## Ge(111) whose outermost Ge atoms each hold one H, reaction Ge-H* + TiCl4 → Ge-TiCl3* + HCl (ligand exchange on a hydrogen-ended surface), in-plane supercell area 1.25 nm²
r2SCAN+rVV10 results
length of the new Ti-Ge bond in the product: 2.57 Å

## the transition state of the gas-phase ligand exchange Nb(N(CH3)2)5 + SiH2Cl2 → Nb(N(CH3)2)4Cl + SiH2ClN(CH3)2, singlet path
ωB97X-D3(BJ) results
Si-N distance (forming bond): 1.90 Å
Si-N Mayer bond order (forming bond): 0.69